Calculated properties

According to HSE06 ΔSCF, a Si atom (bonded to 3 O at 1.59 to 1.60 Å and 1 F at 1.61 Å; bonded to the added F; 3.4 Å into the amorphous SiO2 from the interface) at an O vacancy with added 2 F (charge 0; 1.8 Å into the amorphous SiO2 from the interface) in a stack of model 2 of the amorphous SiO2/amorphous InGaZnO4 heterostructure (remark: atoms' shifts narrowly missed their lab check; one small model of the interface; the frozen core made Si's shifts 12% too large in test molecules) has a Si 2p binding energy shift relative to the average inside the defect-free amorphous SiO2 of 0.01 eV.
At the PBEsol ΔSCF on HSE06 geometries level, a Si atom (bonded to 4 C at 1.91 to 2.01 Å; 2.8 Å from the defect's centre; 1.1 Å into the 4H-SiC from the interface at the C face (000-1) of 4H-SiC) at an O vacancy (charge 0; 0.7 Å into the amorphous SiO2 from the interface at the C face (000-1) of 4H-SiC) in a stack of SiO2 on the (0001) and (000-1) surfaces of 4H-SiC (remark: atoms' shifts narrowly missed their lab check; one small model of the interface; the frozen core made Si's shifts 12% too large in test molecules) shows an E_B(Si 2p, with defect) − E_B(Si 2p, same atom without defect) of 0.37 eV, an initial-state Si 2p binding energy shift relative to the same atom in the defect-free structure of 0.41 eV and a Si 2p chemical shift due to final-state effects, relative to the same atom in the defect-free system of -0.04 eV.
At the r2SCAN ΔSCF on HSE06 geometries level, a Si atom (bonded to 1 F at 1.60 Å, 1 O at 1.65 Å, 1 Si at 2.31 Å and 1 Ge at 2.33 Å; bonded to the added F; 0.7 Å into the Si0.75Ge0.25 from the Si0.75Ge0.25/SiO2 interface at the channel's upper face) at a Si dangling bond (backed by one Ge, one O and one Si) with added F (charge 0; 0.2 Å into the Si0.75Ge0.25 from the Si0.75Ge0.25/SiO2 interface at the channel's upper face) in a stack of HfO2/SiO2/Si0.75Ge0.25(001) (channel strained to Si) (remark: atoms' shifts narrowly missed their lab check; one small model of the interface; the alloy is an ordered stand-in; the frozen core made Si's shifts 12% too large in test molecules) shows an E_B(Si 2p, with defect) − E_B(Si 2p, same atom without defect) of 0.92 eV.
At the HSE06 ΔSCF level, a Si atom (bonded to 1 O at 1.61 Å, 2 N at 1.67 to 1.81 Å and 1 Br at 2.19 Å; bonded to the added Br; 0.7 Å into the amorphous Si3N4 from the interface) at a Si dangling bond (backed by two N and one O) with added Br (charge 0; 0.2 Å into the amorphous SiO2 from the interface) in a stack of SiO2/Si3N4 interface (remark: atoms' shifts narrowly missed their lab check; one small model of the interface; the frozen core made Si's shifts 12% too large in test molecules) shows a Si 2p binding energy shift relative to the average inside the defect-free amorphous Si3N4 of 0.62 eV.
According to r2SCAN ΔSCF on HSE06 geometries, a Si atom (bonded to 2 Si at 2.33 to 2.35 Å and 2 Ge at 2.39 to 2.42 Å; 3.9 Å from the defect's centre; 4.8 Å into the Si0.5Ge0.5 from the interface) at a Si vacancy (charge 0; 7.7 Å into the Si0.5Ge0.5 from the interface) in a stack of pseudomorphic Si0.5Ge0.5 on Si(001) (remark: atoms' shifts narrowly missed their lab check; one small model of the interface; the frozen core made Si's shifts 12% too large in test molecules) has an E_B(Si 2p, with defect) − E_B(Si 2p, same atom without defect) of -0.17 eV.
At the PBEsol ΔSCF on HSE06 geometries level, a Si atom (bonded to 4 O at 1.56 to 1.77 Å; 2.6 Å from the defect's centre; 3.9 Å into the amorphous SiO2 from the interface) at an O vacancy (charge +2; 4.8 Å into the amorphous SiO2 from the interface) in a stack of amorphous Al2O3 film on amorphous SiO2 (remark: atoms' shifts narrowly missed their lab check; one small model of the interface; atoms move off their sites; the frozen core made Si's shifts 12% too large in test molecules) shows a Si 2p binding energy shift relative to the average inside the defect-free amorphous SiO2 of 1.59 eV, a silicon 2p chemical shift excluding final-state screening, referred to the average photoemission line inside the amorphous SiO2 film without the defect of 1.75 eV and a core-hole relaxation contribution to the Si 2p chemical shift vs. the defect-free a-SiO2 interior average of -0.16 eV.
At the r2SCAN ΔSCF on HSE06 geometries level, a Si atom (bonded to 3 O at 1.60 to 1.66 Å and 1 Si at 2.38 Å; 1.4 Å from the defect's centre; 1.4 Å into the amorphous SiO2 from the interface) at an O vacancy (charge 0; 1.9 Å into the amorphous SiO2 from the interface) in a stack of monoclinic HfO2(001) on amorphous SiO2 (remark: atoms' shifts narrowly missed their lab check; one small model of the interface; the frozen core made Si's shifts 12% too large in test molecules) shows an E_B(Si 2p, with defect) − E_B(Si 2p, same atom without defect) of -0.58 eV.
According to HSE06 ΔSCF, a Si atom (bonded to 3 O at 1.61 to 1.70 Å and 1 Si at 2.38 Å; 1.1 Å from the defect's centre; 1.2 Å into the amorphous SiO2 from the SiO2/HfO2 interface nearest the channel's upper face) at an O vacancy (charge 0; 1.6 Å into the amorphous SiO2 from the SiO2/HfO2 interface nearest the channel's upper face) in a stack of film of HfO2 on SiO2-covered Si(001) (remark: atoms' shifts narrowly missed their lab check; one small model of the interface; the frozen core made Si's shifts 12% too large in test molecules) has an E_B(Si 2p, with defect) − E_B(Si 2p, same atom without defect) of -0.38 eV.
According to HSE06 ΔSCF on r2SCAN geometries, Si on In's site next to a vacancy of In in CuAu-I ordered InGaAs2 in P-4m2 (In and Ga in alternate (001) planes (the real alloy is mostly random), charge -2, atom: Si with 4 As at 2.39 to 2.43 Å, part of the defect) (remark: such values missed their lab check; one k-point can split like atoms by about 0.3 eV; the frozen core may make Si's shifts 10 to 20% too large) has a Si 2p BE shift referenced to the silicon-on-gallium defect with charge +1 of -0.91 eV.
At the r2SCAN ΔSCF level, a phosphorus-for-carbon substitution complexed with a magnesium-for-silicon substitution in 4H-SiC (4H polytype, charge -1, on the C site with 4 Si at 1.89 Å and the Si site with 4 C at 1.88 to 1.89 Å, atom: Si with 3 C at 1.86 to 1.88 Å and 1 P at 2.12 Å, 2.1 Å from the defect) (remark: such values missed their lab check; the frozen core may make Si's shifts 10 to 20% too large) shows a Si 2p XPS chemical shift vs. the equivalent site in the defect-free crystal of -0.47 eV, a Si 2p binding energy minus its site-averaged value in the defect-free lattice of -0.46 eV, an initial-state contribution to the Si 2p core-level shift relative to the same site in the perfect crystal of -0.39 eV and a final-state contribution to the Si 2p core-level shift relative to the same site in the perfect crystal of -0.08 eV.
At the PBEsol ΔSCF on r2SCAN geometries level, a ruthenium-for-silicon substitution in zinc blende Si0.5Ge0.5 (an ordered alloy, charge 0, atom: Si with 4 Ge at 2.40 to 2.41 Å, 3.9 Å from the defect) (remark: such values missed their lab check; metastable, as the same atoms form a lower defect; one k-point can split like atoms by about 0.3 eV; the frozen core may make Si's shifts 10 to 20% too large) shows an E_B(Si 2p) − E_B(Si 2p, perfect crystal) of -0.10 eV.
According to r2SCAN ΔSCF on HSE06 geometries, a Si atom (bonded to 3 O at 1.62 to 1.65 Å and 1 C at 1.83 Å; bonded to the added C; 3.2 Å into the amorphous SiO2 from the interface) at a Si dangling bond (backed by three O) with added CH3 (charge 0; 2.8 Å into the amorphous SiO2 from the interface) in a stack of (001)Si/SiO2 structure (remark: atoms' shifts narrowly missed their lab check; one small model of the interface; the frozen core made Si's shifts 12% too large in test molecules; includes this model's interface dipole) has a Si 2p binding energy minus its mean over interior atoms of the silicon without the defect of 3.14 eV.
At the PBEsol ΔSCF on HSE06 geometries level, an added Si atom (bonded to 3 N at 1.89 to 1.95 Å; 0.5 Å into the Al0.25Ga0.75N from the interface at the metal face (0001) of Al0.25Ga0.75N) at a Ga dangling bond (backed by three N) with Si in place of the Ga (charge 0; 0.5 Å into the Al0.25Ga0.75N from the interface at the metal face (0001) of Al0.25Ga0.75N) in a stack of SiO2 on polar Al0.25Ga0.75N surfaces (remark: atoms' shifts narrowly missed their lab check; one small model of the interface; the frozen core made Si's shifts 12% too large in test molecules; includes this model's interface dipole) shows a Si 2p binding energy shift relative to the average inside the defect-free amorphous SiO2 of -2.27 eV, a silicon 2p chemical shift excluding final-state screening, referred to the average photoemission line inside the amorphous SiO2 film without the defect of -0.78 eV and a core-hole relaxation contribution to the Si 2p chemical shift vs. the defect-free a-SiO2 interior average of -1.49 eV.
At the HSE06 ΔSCF level, a Si atom (bonded to 2 O at 1.62 to 1.64 Å and 2 N at 1.70 to 1.78 Å; bonded to the added O; 3.5 Å into the amorphous Si4O5N2 from the interface) at an N dangling bond (backed by two Si) with O in place of the N (charge 0; 3.6 Å into the amorphous Si4O5N2 from the interface) in a stack of (001)Si/Si4O5N2 structure (remark: atoms' shifts narrowly missed their lab check; one small model of the interface; the frozen core made Si's shifts 12% too large in test molecules) shows an E_B(Si 2p, with defect) − E_B(Si 2p, same atom without defect) of 0.37 eV.
At the PBEsol ΔSCF on HSE06 geometries level, a Si atom (bonded to 1 H at 1.76 Å and 3 C at 1.83 to 1.87 Å; bonded to the added H; 6.1 Å into the 4H-SiC from the interface at the Si face (0001) of 4H-SiC) at interstitial H (charge +1; 4.6 Å into the 4H-SiC from the interface at the Si face (0001) of 4H-SiC) in a stack of Al2O3 on (0001) 4H-SiC (remark: atoms' shifts narrowly missed their lab check; one small model of the interface; the frozen core made Si's shifts 12% too large in test molecules) shows a ΔE_B(Si 2p) relative to the mean E_B inside the 4H-SiC without the defect of 1.03 eV, a Si 2p binding energy shift due to initial-state effects, relative to the line averaged over the 4H-SiC interior before the defect is introduced of 1.10 eV and a Si 2p final-state shift with respect to the mean line in the interior of pristine 4H-SiC of -0.07 eV.
According to HSE06 ΔSCF, a Si atom (bonded to 1 P at 2.33 Å and 3 Si at 2.37 to 2.42 Å; bonded to the added P; 1.6 Å into the Si from the interface) at a Si dangling bond (backed by two Si and one O) with P in place of the Si (charge 0; 0.4 Å into the Si from the interface) in a stack of HfO2 on Si(001) (remark: atoms' shifts narrowly missed their lab check; one small model of the interface; the frozen core made Si's shifts 12% too large in test molecules) has an E_B(Si 2p, with defect) − E_B(Si 2p, same atom without defect) of 0.28 eV.